| compound | space group | method | result |
|---|---|---|---|
| InCu5 | #123 | r2SCAN meta-GGA | unscreened Drude plasma frequency ħω_p 8.25 eV; smallest principal Drude plasma energy ħω_p 8.07 eV; lowest plasmon energy 12.22 eV; plasmonic figure of merit −ε′/ε″ at 633 nm 1.5; total solar absorptance of an opaque surface 21 %; luminous transmittance T_lum for a 10 nm thin film 40 % |
| Ga2Pd4YCa | #187 | r2SCAN meta-GGA | unscreened Drude plasma frequency ħω_p 5.42 eV; smallest principal Drude plasma energy ħω_p 4.04 eV; lowest plasmon energy 11.97 eV; plasmonic figure of merit −ε′/ε″ at 633 nm 0.61; total solar absorptance of an opaque surface 34 %; luminous transmittance T_lum for a 10 nm thin film 46 % |
| AlZn3Au12 | #123 | r2SCAN meta-GGA | unscreened Drude plasma frequency ħω_p 7.50 eV; smallest principal Drude plasma energy ħω_p 7.11 eV; plasmonic figure of merit −ε′/ε″ at 633 nm 1.2; total solar absorptance of an opaque surface 23 %; luminous transmittance T_lum for a 10 nm thin film 41 %; hyperbolic bandwidth 0.00 eV |
| SnPd6Ba2As | #166 | r2SCAN meta-GGA | unscreened Drude plasma frequency ħω_p 2.98 eV; smallest principal Drude plasma energy ħω_p 2.40 eV; lowest plasmon energy 10.33 eV; total solar absorptance of an opaque surface 49 %; luminous transmittance T_lum for a 10 nm thin film 30 %; hyperbolic bandwidth 0.00 eV |